When monoclinic NaBePO4 in P21/c is calculated with r²SCAN+rVV10, the frequency of the lowest Γ-point optical mode is 99 cm^-1 and the highest zone-centre vibrational frequency including the LO shift is 1223 cm^-1.
We ran HSE06 on ferroelectric LiTaO3 in R3c and found that its static relative permittivity is 37.6. Experiment gives it a static permittivity of 43 (298 K).